{"compound": "near-interface O vacancy with added SH, for a-HfO₂ on a-In₂O₃", "system": "0.6 Å into the amorphous In2O3 from interface 1", "method": "HSE06", "remark": "one site in one model; one charge is only metastable; the glass itself may hold the carrier; the passivant doesn't stay bonded at the defect; includes a wider rearrangement of the stack; this method missed its lab check", "transition level above valence band of amorphous In2O3 (+3/+2) [eV]": 3.02}